Calculated properties

- isolated In adatom on F-terminated TiN(111) (a full F monolayer in place of the next N layer): r2SCAN+rVV10 (remark: an idealized termination) distance to the nearest F atom (at the easiest hop's saddle) 2.38 Å, height above the clean surface's outermost atom (at the easiest hop's saddle) 2.02 Å, Bader charge (at the easiest hop's saddle) 0.86 e, magnitude of its Hirshfeld spin moment (at the easiest hop's saddle) 0.00 μB